ligand redistribution SiBr<sub>4</sub>(g) + Ga(CH<sub>3</sub>)<sub>3</sub>(g) → SiBr<sub>3</sub>CH<sub>3</sub>(g) + Ga(CH<sub>3</sub>)<sub>2</sub>Br(g) by ωB97X-D3(BJ) -> Si-C distance (new bond in the first product) 1.84 Å, Si-C Mayer bond order (new bond in the first product) 1.20, Hirshfeld charge on the Si in the first product 0.30 e, Ga-Br distance (new bond in the second product) 2.31 Å, Ga-Br Mayer bond order (new bond in the second product) 1.02, Hirshfeld charge on the Ga in the second product 0.50 e
the transition state of the gas-phase ligand exchange SiH2ClCH3 + SiH4 → SiH3Cl + SiH3CH3, singlet path by ωB97X-D3(BJ) -> Si-C distance (breaking bond) 2.09 Å, Si-C Mayer bond order (breaking bond) 0.60, Si-H distance (breaking bond) 1.78 Å, Si-H Mayer bond order (breaking bond) 0.35, Si-H distance (forming bond) 1.62 Å, Si-H Mayer bond order (forming bond) 0.54